Q: What does DFT (r2SCAN) give for Sc6As2TeS3 [C2/m]?
A: The wavelength of the dip in reflectivity is 670 nm and the R_min at the reflectivity dip is 26 %.

Task: estimate the DFT (r2SCAN) result for VMoCo6 [P-6m2].
Answer: V-3d N(EF) per eV per V atom 0.18, Mo-4d N(EF) per eV per Mo atom 0.24 and Co-3d N(EF) per eV per Co atom 0.31